According to CCSD(T)//PBE0-D3(BJ), the gas-phase reaction CH2CCCCH2 → CH2CCCCH + H has a reaction enthalpy at 298 K of 337.7 kJ/mol.
According to HSE06, a Mo interstitial (Moᵢ) in ZB indium phosphide (remark: a lower state may be missing; this method missed its lab check on levels) has a zero phonon line (electron capture at charge +2) of 0.92 eV, a relaxation energy (electron capture at charge +2) of 0.24 eV, a mean phonon energy (electron capture at charge +2) of 31 meV, a lower bound on the Huang Rhys factor (electron capture at charge +2) of 7.7, a classical barrier to nonradiative capture (electron capture at charge +2) of 0.48 eV and an emission peak if radiative (electron capture at charge +2) of 0.68 eV.